Simulation summary

triclinic Sr7Bi8O24 (strontium bismuth oxide) [P1] by SCAN => mass density 7.32 g/cm³, density of states at the Fermi level 0.04 per eV per atom
rhombohedral LaBaLiTeO6 [R3] by r2SCAN => mass density 6.43 g/cm³, cohesion energy 5.20 eV per atom
Pr7SBr12 [R-3] by r2SCAN+rVV10 => mass density 5.10 g/cm³, E_hull (compound itself excluded from the hull) 2 meV/atom, density of states at the Fermi level 0.09 per eV per atom
monoclinic MgLi2GeSe4 [P21] by r2SCAN+rVV10 => mass density 3.67 g/cm³, E_hull (compound itself excluded from the hull) 6 meV/atom, cohesion energy 3.53 eV per atom; vs experimental value: MgLi2GeSe4 (orthorhombic): density = 3.686 g/cm³ (single crystal, 153 K, calculated from X-ray cell)